Compound; Symmetry; System; Method; Surface energy [J m-2]
(100)-oriented CeAu4Cd2 surface; I4/mmm; outermost layer half a layer of CeCd2, subsurface 2 Au; r2SCAN meta-GGA; 1.17